First-principles data

Crystal; Symmetry; Case; experiment; Method; Result
AuK2Sb; Cmcm; H_i; -; r²SCAN+rVV10, against HSE06's band edges; formation energy of H_i⁺ at the VBM 0.75 eV
marcasite-type osmium diphosphide; -; -; -; r²SCAN+rVV10; magnetization M 0.00 μB per atom
WC-type niobium(III) nitride; -; -; NbN (fcc, Fm-3m): density 8.4 g/cm³ (298 K); DFT-PBEsol; "volumetric mass density 8.33 g/cm³; signed distance to the hull of all other phases (positive above) -90 meV/atom; electronic density of states at the Fermi level N(E_F) 0.11 per eV per atom"
barium disulfide (10-1) surface; C2/c; -; -; the study of adsorption in HSE06+D4 (starting from r²SCAN+rVV10's structures); adsorption energy ΔE_H calculated with HSE06+D4 0.71 eV
wolframite-type nickel(II) molybdate; P2/c; element: O; -; r²SCAN+U; surface oxygen vacancy formation energy 3.86 eV
α-sodium aluminum dioxide (10-14) surface; -; -; -; r²SCAN+rVV10; ionization energy 5.44 eV
CdIn4Sb4S; Imm2; -; -; r²SCAN+rVV10; enthalpy of formation -0.28 eV atom⁻¹
Al2GeMgN4; I-42m; -; -; r²SCANh; V/N 11.0 A^3/atom
Cl6ZnZr; P-31c; -; -; r²SCAN+rVV10; magnetization M 0.00 μB per atom
BaGaPtSn2; I4mm; -; -; r²SCAN+rVV10; "volumetric mass density 8.53 g/cm³; signed distance to the hull of all other phases (positive above) -11 meV/atom; cohesive energy 4.39 eV atom⁻¹; electronic density of states at the Fermi level N(E_F) 0.30 per eV per atom"
As4Na2SnZn3; Cm; -; -; the study of doping limits (r²SCAN, against HSE06's band edges); "E_C − E_F at the n-type doping limit -0.24 eV; E_pin(p-type) − E_VBM -0.29 eV"
Ca3Ga2N4; C2/c; -; -; G₀W₀@r²SCAN; bandgap calculated with G0W0 3.48 eV